First-principles data

Within RPBE on r2SCAN geometries, Si on Ta's site in amorphous TaB2 (mean over sites) (remark: not checked against measurements; a learned potential made the glass; sites were chosen for an easy hop of the host's atom) is found to have a binding energy to a neighbouring Ta vacancy (positive if they attract) of 0.18 eV and a barrier to hop into a neighbouring Ta vacancy of 0.53 eV.